Simulation summary

Compound	Symmetry	Functional	Result
Ba3Mg2Sn3	Cmcm	r²SCAN	theoretical density 4.85 g/cm³; formation energy ΔE_cp relative to the most competing phases 10 meV per atom; crystal binding energy relative to isolated atoms 3.14 eV atom⁻¹; N(E_F) 0.14 per eV per atom
Sr3CdO4	I-43m	r²SCAN	theoretical density 5.68 g/cm³; formation energy ΔE_cp relative to the most competing phases 22 meV per atom; crystal binding energy relative to isolated atoms 4.75 eV atom⁻¹